DFT results

* Pb<sub>4</sub>S<sub>2</sub>SeTe in Pm: GGA-PBEsol mean distance from Pb to its 2 nearest neighbours 2.935 Å